Calculated properties

splitting of surface-bound (CH3)2NNH2 into surface-bound CH3N(CH2)NH2 and H on the ruthenium (0001) surface already carrying 1.9 cyclopentadienyl ligands per square nanometer, slab area 1.59 × 10⁻¹⁴ cm² per cell by optB88-vdW//rev-vdW-DF2 (remark: the same calculation in rev-vdW-DF2 missed its lab check on clean surfaces' barriers; any barrier to entering the layer is left out) -> apparent activation energy relative to the gas-phase reactant -0.55 eV